First-principles data

Within optB86b-vdW, a 4-layer stack of H-MoTe2 in AbA CaC AbA BcB stacking (sites lettered from the bottom, anions in capitals) (remark: not checked against measurements) is found to have an E$_{VBM}$ − E$_{vac}$ (top side) of -5.028 eV and an E$_{CBM}$ − E$_{vac}$ (top side) of -4.170 eV.

the SnS-type GeSe monolayer (at +2% strain along the armchair axis with the other axis held, relaxed from a polar start) was studied in DFT (LDA) (remark: not checked against measurements), where its E$_{VBM}$ − E$_{vac}$ (top side) equals -4.532 eV and its E$_{CBM}$ − E$_{vac}$ (top side) equals -3.665 eV.

a stack of α-In2Se3-type In2S3 (fourfold side down), α-In2Se3-type In2S3 (fourfold side down) and α-In2Se3-type In2S3 (fourfold side up) (bottom to top) in AbBcA BaAcB AcBbA stacking (sites lettered from the bottom, anions in capitals) was studied in r2SCAN+rVV10 (remark: not checked against measurements; rough, as the gap is nearly or fully closed), where its VB maximum position w.r.t. the vacuum above the slab (at 0.39 of the Γ→K segment) equals -5.634 eV, its layer 1 character of the valence-band maximum (bottom layer = 1) equals 0.00 %, its layer 2 character of the valence-band maximum (bottom layer = 1) equals 52 %, its layer 3 character of the valence-band maximum (bottom layer = 1) equals 48 %, its vacuum-aligned CBM at the Gamma point (top-side vacuum reference) equals -5.569 eV and its wavefunction weight on layer 1 from the bottom at the conduction band edge E$_{c}$ equals 94 %.

Within rev-vdW-DF2, a 5-layer stack of MoS2 in AbA BcB CbC AcA CbC stacking (sites lettered from the bottom, anions in capitals) (remark: not checked against measurements) is found to have an E$_{VBM}$ − E$_{vac}$ (top side) of -5.552 eV and an E$_{CBM}$ − E$_{vac}$ (top side) of -4.605 eV.

a bilayer of α-In2Se3 (fourfold side down) in AbBcA CbBaC stacking (sites lettered from the bottom, anions in capitals) was studied in rev-vdW-DF2 with spin-orbit coupling (remark: not checked against measurements; rough, as the gap is nearly or fully closed; a layer's own planes slip at some shifts, so it may keep its form only by symmetry), where its valence band edge relative to the vacuum level above the top surface (at 0.30 of the distance from Γ to M) equals -6.458 eV, its layer 1 character of the valence-band maximum (bottom layer = 1) equals 0.00 %, its layer 2 character of the valence-band maximum (bottom layer = 1) equals 100 %, its E$_{CBM}$(0.04 Γ→K) − E$_{vac}$ (top side) equals -6.440 eV, its wavefunction weight on layer 1 from the bottom at the conduction band edge E$_{c}$ equals 2 % and its wavefunction weight on layer 2 from the bottom at the conduction band edge E$_{c}$ equals 98 %.

Within r2SCAN+rVV10, a 5-layer stack of WS2 in AbA BaB CbC BaB AbA stacking (sites lettered from the bottom, anions in capitals) (remark: not checked against measurements) is found to have a VBM at Γ relative to the vacuum level above of -5.342 eV, a layer 1 character of the valence-band maximum (bottom layer = 1) of 6 %, a layer 2 character of the valence-band maximum (bottom layer = 1) of 26 %, a layer 3 character of the valence-band maximum (bottom layer = 1) of 34 %, a layer 4 character of the valence-band maximum (bottom layer = 1) of 26 % and a layer 5 character of the valence-band maximum (bottom layer = 1) of 6 %.

Within r2SCAN+rVV10, single-layer MoSe$_{2}$ capped with one WSSe layer (Se-W-S, S outermost) in AbA-CbC stacking order (sites lettered from the bottom, anions in capitals, strained to a common lattice) (remark: not checked against measurements) is found to have a VBM at Γ relative to the vacuum level above of -5.872 eV, a layer 1 character of the valence-band maximum (bottom layer = 1) of 14 %, a layer 2 character of the valence-band maximum (bottom layer = 1) of 86 %, an E$_{CBM}$(0.55 Γ→K) − E$_{vac}$ (top side) of -4.528 eV, a wavefunction weight on layer 1 from the bottom at the conduction band edge E$_{c}$ of 87 % and a wavefunction weight on layer 2 from the bottom at the conduction band edge E$_{c}$ of 13 %.

Within rev-vdW-DF2, a vertical heterostructure of one BN monolayer on one polar α-In$_{2}$Se$_{3}$-type Ga$_{2}$Se$_{3}$ monolayer (√7×√7 on √3×√3 cells, rotated by 11°, the polar layer strained to fit, the polar layer's dipole towards BN, which lies on its fourfold side) (remark: not checked against measurements) is found to have an E$_{VBM}$ − E$_{vac}$ (top side) of -4.990 eV and an E$_{CBM}$ − E$_{vac}$ (top side) of -4.113 eV.

Within rev-vdW-DF2 with spin-orbit coupling, bilayer InSe (parallel, AbbA BccB stacking) (at -2% biaxial strain, sites lettered from the bottom, anions in capitals) (remark: not checked against measurements) is found to have a VB maximum position w.r.t. the vacuum above the slab (at 0.19 of the Γ→K segment) of -5.914 eV, a layer 1 character of the valence-band maximum (bottom layer = 1) of 50 %, a layer 2 character of the valence-band maximum (bottom layer = 1) of 50 %, a vacuum-aligned CBM at the Gamma point (top-side vacuum reference) of -4.677 eV, a wavefunction weight on layer 1 from the bottom at the conduction band edge E$_{c}$ of 49 % and a wavefunction weight on layer 2 from the bottom at the conduction band edge E$_{c}$ of 51 %.

Within r2SCAN+rVV10, a 3-layer stack of GaS in AbbA CaaC AbbA stacking (sites lettered from the bottom, anions in capitals) (remark: not checked against measurements) is found to have a VB maximum position w.r.t. the vacuum above the slab (at 0.10 of the Γ→K segment) of -6.047 eV, a layer 1 character of the valence-band maximum (bottom layer = 1) of 24 %, a layer 2 character of the valence-band maximum (bottom layer = 1) of 51 %, a layer 3 character of the valence-band maximum (bottom layer = 1) of 24 %, a conduction band minimum at M relative to the top vacuum level of -3.857 eV and a wavefunction weight on layer 1 from the bottom at the conduction band edge E$_{c}$ of 21 %.

a 7-layer stack of WSe2 in AbA BcB CaC AbA BcB CaC AbA stacking (sites lettered from the bottom, anions in capitals) was studied in rev-vdW-DF2 (remark: not checked against measurements), where its E$_{VBM}$ − E$_{vac}$ (top side) equals -5.166 eV and its E$_{CBM}$ − E$_{vac}$ (top side) equals -4.259 eV.

Within optB86b-vdW, a vertical heterostructure of one WSe$_{2}$ monolayer on one polar α-In$_{2}$Se$_{3}$-type In$_{2}$S$_{3}$ monolayer (2×2 on √3×√3 cells, rotated by 30°, the polar layer strained to fit, the polar layer's dipole towards WSe2, which lies on its fourfold side) (remark: not checked against measurements) is found to have an E$_{VBM}$ − E$_{vac}$ (top side) of -5.273 eV and an E$_{CBM}$ − E$_{vac}$ (top side) of -4.236 eV.

Within rev-vdW-DF2, the MoSe$_{2}$/H-WSTe heterobilayer (AbA CbC stacking, Janus layer S–W–Te, all listed bottom to top) (sites lettered from the bottom, anions in capitals, strained to a common lattice) (remark: not checked against measurements) is found to have an E$_{VBM}$ − E$_{vac}$ (top side) of -3.899 eV and an E$_{CBM}$ − E$_{vac}$ (top side) of -3.280 eV.

a 5-layer stack of BN in Ab Ba Cb Bc Cb stacking (sites lettered from the bottom, anions in capitals) was studied in r2SCAN+rVV10 (remark: not checked against measurements), where its VB maximum position w.r.t. the vacuum above the slab (at 0.93 of the Γ→K segment) equals -6.091 eV, its layer 1 character of the valence-band maximum (bottom layer = 1) equals 0.00 %, its layer 2 character of the valence-band maximum (bottom layer = 1) equals 1 %, its layer 3 character of the valence-band maximum (bottom layer = 1) equals 21 %, its layer 4 character of the valence-band maximum (bottom layer = 1) equals 44 % and its layer 5 character of the valence-band maximum (bottom layer = 1) equals 34 %.

Within rev-vdW-DF2, a heterostructure of monolayer HfSe$_{2}$ on polar monolayer CuInP$_{2}$Se$_{6}$ (√3×√3 on 1×1 cells, rotated by 30°, the polar layer strained to fit, the polar layer's dipole towards HfSe2, which lies on its side with the Cu) (remark: not checked against measurements) is found to have an E$_{VBM}$ − E$_{vac}$ (top side) of -5.665 eV and an E$_{CBM}$ − E$_{vac}$ (top side) of -5.177 eV.

a trilayer with MoSe$_{2}$ outer layers, a WSe$_{2}$ middle layer and an AbA CaC AbA arrangement (sites lettered from the bottom, anions in capitals, strained to a common lattice) was studied in HSE06 on r2SCAN+rVV10 geometries (remark: not checked against measurements), where its VBM at Γ relative to the vacuum level above equals -5.405 eV, its layer 1 character of the valence-band maximum (bottom layer = 1) equals 18 %, its layer 2 character of the valence-band maximum (bottom layer = 1) equals 64 %, its layer 3 character of the valence-band maximum (bottom layer = 1) equals 18 %, its CB edge position (K point) vs. top vacuum level equals -3.816 eV and its wavefunction weight on layer 1 from the bottom at the conduction band edge E$_{c}$ equals 50 %.

Within r2SCAN+rVV10, the MoS$_{2}$/MoS$_{2}$/WS$_{2}$ trilayer (bottom to top) with AbA CaC AbA stacking (sites lettered from the bottom, anions in capitals, strained to a common lattice) (remark: not checked against measurements) is found to have a VBM at Γ relative to the vacuum level above of -5.544 eV, a layer 1 character of the valence-band maximum (bottom layer = 1) of 14 %, a layer 2 character of the valence-band maximum (bottom layer = 1) of 49 %, a layer 3 character of the valence-band maximum (bottom layer = 1) of 36 %, a CB edge position (K point) vs. top vacuum level of -4.413 eV and a wavefunction weight on layer 1 from the bottom at the conduction band edge E$_{c}$ of 0.00 %.

a bilayer of α-In2Se3-type Ga2Se3 (fourfold side up) on α-In2Se3-type Ga2Se3 (fourfold side down) in AbBcA CaBbC stacking (sites lettered from the bottom, anions in capitals) was studied in rev-vdW-DF2 with spin-orbit coupling (remark: not checked against measurements), where its valence band edge relative to the vacuum level above the top surface (at 0.29 of the distance from Γ to M) equals -5.032 eV, its layer 1 character of the valence-band maximum (bottom layer = 1) equals 50 %, its layer 2 character of the valence-band maximum (bottom layer = 1) equals 50 %, its vacuum-aligned CBM at the Gamma point (top-side vacuum reference) equals -4.335 eV, its wavefunction weight on layer 1 from the bottom at the conduction band edge E$_{c}$ equals 50 % and its wavefunction weight on layer 2 from the bottom at the conduction band edge E$_{c}$ equals 50 %.

Within optB86b-vdW, an antiparallel bilayer of GaS on H-MoTe2 in AbA BaaB stacking (sites lettered from the bottom, anions in capitals, strained to a common lattice) (remark: not checked against measurements) is found to have an E$_{VBM}$ − E$_{vac}$ (top side) of -5.094 eV and an E$_{CBM}$ − E$_{vac}$ (top side) of -4.013 eV.

Within DFT-PBEsol, an SnS-type monolayer of SnTe (at +2% strain along the armchair axis with the other axis held, relaxed from a polar start) (remark: not checked against measurements) is found to have an E$_{VBM}$ − E$_{vac}$ (top side) of -4.059 eV and an E$_{CBM}$ − E$_{vac}$ (top side) of -3.540 eV.

Within r2SCAN+rVV10, parallel-stacked bilayer MoSe$_{2}$ in AbA BcB registry (sites lettered from the bottom, anions in capitals) (remark: not checked against measurements) is found to have a VBM at Γ relative to the vacuum level above of -5.398 eV, a layer 1 character of the valence-band maximum (bottom layer = 1) of 47 %, a layer 2 character of the valence-band maximum (bottom layer = 1) of 53 %, a CB edge position (K point) vs. top vacuum level of -4.046 eV, a wavefunction weight on layer 1 from the bottom at the conduction band edge E$_{c}$ of 100 % and a wavefunction weight on layer 2 from the bottom at the conduction band edge E$_{c}$ of 0.00 %.

Ga$_{2}$S$_{3}$ (monolayer, structure type α-In$_{2}$Se$_{3}$) (relaxed from a polar start, fourfold metal below and sixfold above) was studied in DFT (r2SCAN) (remark: not checked against measurements), where its E$_{VBM}$ − E$_{vac}$ (top side) equals -7.156 eV and its E$_{CBM}$ − E$_{vac}$ (top side) equals -4.951 eV.

bilayer SnSe$_{2}$ stacked AbC AcB with one layer rotated in plane by 180° (under a vertical pressure of 4 GPa, sites lettered from the bottom, anions in capitals) was studied in HSE06 on r2SCAN+rVV10 geometries (remark: not checked against measurements), where its VB maximum position w.r.t. the vacuum above the slab (at 0.39 of the Γ→K segment) equals -6.409 eV, its layer 1 character of the valence-band maximum (bottom layer = 1) equals 51 %, its layer 2 character of the valence-band maximum (bottom layer = 1) equals 49 %, its conduction band minimum at M relative to the top vacuum level equals -5.132 eV, its wavefunction weight on layer 1 from the bottom at the conduction band edge E$_{c}$ equals 32 % and its wavefunction weight on layer 2 from the bottom at the conduction band edge E$_{c}$ equals 68 %.

1L SnS$_{2}$ on 1L HfS$_{2}$ with parallel alignment and AbC-AbC stacking order (sites lettered from the bottom, anions in capitals, strained to a common lattice) was studied in DFT (LDA) (remark: not checked against measurements), where its E$_{VBM}$ − E$_{vac}$ (top side) equals -6.526 eV and its E$_{CBM}$ − E$_{vac}$ (top side) equals -5.581 eV.